harmonic transition-state theory on optB88-vdW//rev-vdW-DF2 predicts that Al(CH3)3* dissociation into Al(CH3)2* and CH3* on Mo(321) with 3.0 preadsorbed (CH3)3CN per nm² (1.67 nm² cell) (remark: the same calculation in rev-vdW-DF2 missed its lab check on clean surfaces' barriers; the layer has a lower arrangement that the search missed; the layer rearranges into a higher form than its reference, and a lower one may exist; the search may have missed a lower arrangement of the layer; may be too fast, as any rise to the separated fragments isn't counted) has a log10 of the reactive sticking coefficient at 300 °C, neglecting site blocking by the layer of -0.1. G0W0@ωB97X-D3(BJ)//ωB97X-D3(BJ) gives gaseous PN (name: phosphorus mononitride) (remark: not checked against measurements) a vertical ionization energy from occupied level 4 (counted from the HOMO, degenerate levels as one) of 26.3 eV. rev-vdW-DF2 predicts that the reaction Ir(MeCp)(chd)* → Ir(cyclo[CH2CHCHCHCHCH])(MeCp)* + H* on Ir(211) precovered with 7.7 CO per nm² (1.82 nm² cell, chd: 1,3-cyclohexadiene) (remark: this method missed its lab check on clean surfaces' barriers; the clean surface's value is doubtful; it binds differently on the clean surface) has a change in apparent activation energy relative to the clean surface, both measured from the gas phase of 2.23 eV. harmonic transition-state theory on r²SCAN+rVV10//rev-vdW-DF2 gives the reaction ZrCpCl3* + Si* → ZrCpCl2* + SiCl* on Si-terminated ZrSi2(021) (axes c < a < b) (remark: the same calculation in rev-vdW-DF2 missed its lab check on barriers) a log10 k_fwd (s⁻¹ per site, unit coverages) at 200 °C of 5.9, a log10 k_fwd (s⁻¹ per site, unit coverages) at 300 °C of 7.0, a log10 k_fwd (s⁻¹ per site, unit coverages) at 400 °C of 7.8 and a log10 of the site-normalized backward rate constant in s⁻¹ at unit coverages, 300 °C of 1.1. LAK on r²SCAN geometries gives an O atom (bonded to 1 In and 2 Zn; 2.89 Å from the defect) at interstitial H (charge +1; as a hydroxyl; nearest metals In at 2.5 Å, In at 2.6 Å, In at 2.7 Å, Ga at 2.7 Å and Zn at 3.0 Å) in amorphous 5:1:6 indium-gallium-zinc oxide (remark: such values missed their lab check; a learned potential made the glass) a ¹⁷O C_Q of 4.23 MHz. HSE gives substitutional La on the Hf site neighboring substitutional La on the Hf site in baddeleyite-type HfO2 (charge -1, spin 1/2, about C1 symmetry, nucleus: La with 7 O at 2.24 to 2.44 Å, part of the defect, 4.36 Å from the atom with the most spin) (remark: this charge is never the stable one) a Voronoi spin population of the atom of 0.002 electrons and an atomic p spin population ρ_p (PAW sphere) of 0.001 electrons. r²SCAN ΔSCF on r²SCAN+rVV10 geometries gives a surface Y atom (bonded to 5 O, and to O of the adsorbate; 1.5 Å below the adsorbate-free surface's top heavy atom) beside reacted EtOH (split into C2H5O (on Y) and H (on O)) on OH-terminated bixbyite Y2O3(111) with a bridging OH density of 3.1 nm⁻² (coverage 0.52 per nm²) (remark: its lab check passed, but had no case like this; its calibration, in a metal, may not carry over; other products may be lower; less sure for a transition metal in a compound) an E_B(Y 3d5/2) (adsorbate-free surface E_vac = 0, calibrated to one experimental line) of 160.09 eV. LAK on r²SCAN geometries predicts that an O atom (bonded to 4 In; 3.07 Å from the defect) at interstitial H (charge -1; as a hydroxyl; nearest metals In at 2.3 Å, In at 2.6 Å, In at 2.7 Å, In at 2.9 Å and In at 3.0 Å) in amorphous In2O3 (remark: such values missed their lab check; a learned potential made the glass; metals trap two of the electrons, and in HSE06 such forms are almost never as stable as charge +1; includes a lasting rearrangement of the glass) has a ¹⁷O C_Q of 1.45 MHz. RPBE gives a single Ni adatom on Cu(100) under 3% of biaxial tension (remark: the same calculation in r2SCAN+rVV10 missed its lab check on metal adatoms) an adatom adsorption energy, E_ads = E(slab+atom) − E(slab) − E(atom) of -3.003 eV. HSE06 (relaxed in HSE06) gives chlorine incorporated in place of oxygen in an amorphous In-Zn-O network (In-to-Zn ratio of 1 to 3) (at an O site originally bonded to Zn at 2.02 Å, In at 2.11 Å, In at 2.11 Å, In at 2.45 Å) (remark: a learned potential made the glass; not checked against measurements; one site in one model) a reaction energy for filling the oxygen vacancy with ½Cl2 (charge state +2 → +1, Fermi level at the CBM, negative if favorable) of -0.71 eV. HSE gives OH on S's site in free-standing monolayer WSSe (Janus 2H) (remark: not checked against measurements) a formation energy when neutral (from O2 gas, H2 gas and α-S) of 0.39 eV. HSE predicts that Ni on S's site in free-standing monolayer 1T-SnS2 (remark: the same atoms are lower as another defect; such values missed their lab check) has a (0/+) level relative to the valence band maximum of 1.68 eV, a (0/+) level's depth below the conduction band minimum of 0.84 eV, a vacuum-referenced (+1/0) charge transition level of -5.76 eV, a (−/0) level relative to the valence band maximum of 2.14 eV, a (−/0) level's depth below the conduction band minimum of 0.38 eV and a vacuum-referenced (0/-1) charge transition level of -5.30 eV. HSE predicts that substitutional Sc on the Si site in 4H-SiC (4H polytype, charge 0, spin 1/2, on the quasi-cubic site of Si, about Cs symmetry, nucleus: Si with 4 C at 1.86 to 1.89 Å, 4.5 Å from the atom with the most spin, mean of 2 alike) (remark: rough, as it's sensitive to the k-mesh; the isotropic part lacks core polarization) has an eigenvalue of A(²⁹Si) closest to zero of 3.25 MHz, a ²⁹Si principal hyperfine coupling constant (intermediate in magnitude) of 3.47 MHz and a ²⁹Si A-tensor eigenvalue of greatest magnitude of -4.13 MHz. PBEsol on HSE06 geometries predicts that substitutional Ir on the Si site in α-quartz SiO2 (charge -2, spin 1/2, about C1 symmetry, nucleus: Si with 4 O at 1.58 to 1.65 Å, 2.96 Å from the atom with the most spin) (remark: the isotropic part lacks core polarization) has an isotropic hyperfine interaction with the ²⁹Si nucleus of -12.7 MHz and an axial component b of the ²⁹Si hyperfine tensor (A∥ = a + 2b) of -1.57 MHz. DD-r²SCAN predicts that Al on Hf's site next to Ti on Hf's site in HfZrO4 (Pc) (an ordered alloy, in its lowest form at each charge) (remark: the pair may not be bound; the supercell may bias an open shell's anisotropy; not checked against measurements) has a linear strain dependence of the formation energy under in-plane biaxial tension on (001), defect charge -3, Fermi level pinned at the valence band edge of -57 meV/% and a strain coefficient of the formation energy for uniaxial stress along [100], tension positive, charge state q = -3, E_F = VBM of 13 meV/%. LAK on r²SCAN geometries gives an H atom (of a hydroxyl; nearest O at 0.976 and 2.57 Å; its O has Ga at 2.10 Å (which has 5 O), In at 2.18 Å (5 O), In at 2.32 Å (6 O)) at interstitial H (charge -1; as a hydroxyl; nearest metals Ga at 2.5 Å, Ga at 2.6 Å, In at 2.6 Å, Ga at 2.8 Å and In at 2.8 Å) in amorphous In-Ga oxide (In:Ga = 1:2) (remark: such values missed their lab check, which had only other elements; a learned potential made the glass; metals trap two of the electrons, and in HSE06 such forms are almost never as stable as charge +1; includes a lasting rearrangement of the glass) a ²H quadrupole coupling constant C_Q of 0.269 MHz and a quadrupolar asymmetry of 0.05. transition-state theory on r²SCAN-D4//PBE0-D3(BJ) predicts that the gas-phase reaction Zr(OtBu)4 + H2O → Zr(OH)(OtBu)3 + tBuOH (remark: not checked against measurements; the saddle lies below the separated products; the reactants first form a complex; the barrier from the reactants' complex may be much higher) has a log10 of the rate per molecule in s⁻¹ at a co-reactant partial pressure of 100 Pa and 200 °C of 2.1, a log10 of the rate per molecule in s⁻¹ at a co-reactant partial pressure of 100 Pa and 300 °C of 1.8 and a log10 of the rate per molecule in s⁻¹ at a co-reactant partial pressure of 100 Pa and 400 °C of 1.6. PBE0-D3(BJ)/SMD//B3LYP-D4 gives the aqueous cleavage of the Si-N bond of Si(NH2)F2-NHSiH3 (a cluster model of silicon nitride) by HF with HCl (3 further explicit waters, etchant at 1 mol/L, its parts already together, associative path) (remark: this method missed its lab check; probably overstates the barrier, as another protonated group would leave first; ωB97M-V's Si-N barriers are far below those from measured etch rates) a ΔG‡(25 °C, largest rise from reactants or any earlier minimum) of 56.3 kJ/mol and a log10 of the Eyring rate constant per bond (s⁻¹) at 25 °C and 1 M preassociated etchant of 2.9. rev-vdW-DF2 with spin-orbit coupling predicts that a bilayer of MoSiGeN4 (N-Si-N-Mo-N-Ge-N from the bottom) on MoSiGeN4 (N-Ge-N-Mo-N-Si-N from the bottom) in AbBcBbA BaAcAaB stacking (sites lettered from the bottom, anions in capitals) (remark: not checked against measurements) has a valence band edge E_v at the zone centre relative to the vacuum above the top surface of -5.903 eV, a fraction of the VBM probability density in layer 1 from the bottom of 50 %, a fraction of the VBM probability density in layer 2 from the bottom of 50 %, a CBM energy at the K point referenced to the top-surface vacuum level of -4.592 eV, a proportion of the conduction-band-edge state localised in layer 1 from the bottom of 50 % and a proportion of the conduction-band-edge state localised in layer 2 from the bottom of 50 %. TASK on r²SCAN+rVV10 geometries gives a shorted capacitor of polar (Pca21) HfO2 (001) between Ti-ended TiN(111) electrodes (8 cation planes thick, rock-salt TiN strained to fit the film, abrupt single-domain model, polarization counted from cubic fluorite, with 1/2 O removed and 1/2 N added for each outermost cation at its top interface, polarized away from the top interface) (remark: not checked against measurements) a change in the top electron barrier on going from the stoichiometric to the off-stoichiometric interface of 0.41 eV. harmonic transition-state theory on optB88-vdW//rev-vdW-DF2 predicts that the reaction Hf(N(CH3)2)4(NH)* + H* → Hf(N(CH3)2)3(NH)* + HN(CH3)2* on Hf/N-terminated HfN(100) (remark: the same calculation in rev-vdW-DF2 missed its lab check on barriers; a much lower path may exist) has a log10 k_fwd (s⁻¹ per site, unit coverages) at 200 °C of -9.7, a log10 k_fwd (s⁻¹ per site, unit coverages) at 300 °C of -5.7, a log10 k_fwd (s⁻¹ per site, unit coverages) at 400 °C of -3.0 and a log10 of the site-normalized backward rate constant in s⁻¹ at unit coverages, 300 °C of -3.0. HSE predicts that an interstitial H atom neighboring substitutional Sc on the Al site in AlN (charge 0, spin 1/2, about Cs symmetry, nucleus: N with 3 Al at 1.86 to 1.87 Å and 1 Sc at 2.05 Å, 2.44 Å from the atom with the most spin, mean of 2 alike) (remark: this charge is never the stable one) has an isotropic hyperfine parameter A_iso of ¹⁴N of 3.96 MHz, a ¹⁴N dipolar HFCC A_dip (A∥ = A_iso + 2A_dip) of 2.28 MHz, a ¹⁴N nuclear quadrupole coupling constant of -0.94 MHz, a η_EFG of 0.05, a Voronoi spin population of the atom of 0.038 electrons and a local s-channel spin population (PAW-sphere projection) of 0.002 electrons. PBEsol at r²SCAN's lattice predicts that an interstitial Be atom neighboring substitutional Mn on the Ga site in GaN (charge +2, Cs symmetry, local vibrational mode: the 2nd highest of 7) has a harmonic wavenumber ν̃ of 809 cm^-1. PBEsol ΔSCF on r²SCAN+rVV10 geometries predicts that a C atom (in C6H16N, which has no bond to the surface; bonded to 2 H, N and C; one of 3 alike) of reacted NEt3 (turned into C6H16N (with H from the slab, with no bond to the surface)) on anatase TiO2(001) hydroxylated to 4.7 terminal OH groups/nm² (coverage 0.78 per nm²) (remark: the real surface's full reconstruction is left out; other products may be lower) has an E_B(C 1s) (adsorbate-free surface E_vac = 0, calibrated to one experimental line) of 292.24 eV.